DFT results

| Crystal | Space group | Method | Result |
|---|---|---|---|
| Ba2Au3InSn4 | P-4m2 | r2SCAN | absorption of a small sphere in water (400 to 700 nm) 16 μm²/μm³; absorption of a small sphere in water (700 to 1350 nm) 6.9 μm²/μm³ |
| BaPtRuO6 | P312 | r2SCAN | magnetisation 0.17 T; spin polarisation at Fermi level 100 % |